DFT results

atomic H coadsorbed with 1.3 preadsorbed C6H6 per nm² on Ru(0001), 1.59 nm² surface supercell by r2SCAN+rVV10//rev-vdW-DF2 (remark: the same calculation in rev-vdW-DF2 missed its lab check on clean surfaces; the clean surface's cell may differ in width) => change in adsorption energy from the clean surface (positive if weaker) -0.01 eV
Mo(CO)2 on O/Mo(110) at an O precoverage of 11.4 atoms/nm², 1.75 nm² surface supercell by rev-vdW-DF2 (remark: this method missed its lab check on clean surfaces; the layer has a lower arrangement that the search missed; the clean surface's cell may differ in width) => change in adsorption energy from the clean surface (positive if weaker) 2.00 eV